First-principles data

compound  space group  system  theory  result
B2 TiCo  Pm-3m  +3% biaxial strain in the (110) plane, other dimensions held  MEAM (force field)  strain energy per atom 27.64 meV atom⁻¹; mean biaxial stress (tension positive) 10.99 GPa
Ba3Sc2Cu2O5S2  I4/mmm, no. 139  uniaxial [001] strain of -0.75%  r2SCAN+D3(BJ)-ATM  strain energy per atom 0.213 meV atom⁻¹; σ (uniaxial, tension positive) -0.562 GPa
Cd3Zn3SeTe5  P3m1  +3% uniaxial strain along [0001]  PBEsol  strain energy per atom 5.973 meV atom⁻¹; σ (uniaxial, tension positive) 2.153 GPa
wurtzite MgTe  P63mc  +3% biaxial strain in the (0001) plane  PET-MAD-S 1.6 (machine-learned potential)  strain energy per atom 11.40 meV atom⁻¹; mean biaxial stress (tension positive) 1.755 GPa
Te2SeSO8  Cm, no. 8  +3% biaxial (010) strain at constant perpendicular cell length  PBEsol  strain energy per atom 4.257 meV atom⁻¹; mean biaxial stress (tension positive) 1.364 GPa
macedonite (PbTiO3)  -  ε_biax = +1% in the (100) plane  r2SCAN  strain energy per atom 1.079 meV atom⁻¹; mean biaxial stress (tension positive) 1.278 GPa
Sr2CaSnTe2Se2  P2/m  +2.4% shear strain between [001] and [010]  PBEsol  strain energy per atom 1.440 meV atom⁻¹; shearing stress (τ) 0.619 GPa
Ba2AuSb  Fm-3m  +4.5% biaxial strain in the (001) plane, other dimensions held  TM  strain energy per atom 34.29 meV atom⁻¹; mean biaxial stress (tension positive) 3.357 GPa
ordered Ba0.25Sr0.75O  Pm-3m, no. 221  ε_biax = -2% in the (001) plane  optB88-vdW  strain energy per atom 9.539 meV atom⁻¹; mean biaxial stress (tension positive) -4.294 GPa
Ga4Al2P3As3  P-4m2, no. 115  uniaxial [100] strain of +1.5%  PET-OMat-S (machine-learned potential)  strain energy per atom 1.690 meV atom⁻¹; σ (uniaxial, tension positive) 1.609 GPa
Ca2MgPAs  Cmc21  +0.8% biaxial strain in the (010) plane  PET-OMat-S (machine-learned potential)  strain energy per atom 0.897 meV atom⁻¹; mean biaxial stress (tension positive) 0.731 GPa
ordered Cd0.25Zn0.75Se0.75Te0.25  Cm, no. 8  uniaxial [001] strain of +1.5%  LDA  strain energy per atom 1.086 meV atom⁻¹; σ (uniaxial, tension positive) 0.949 GPa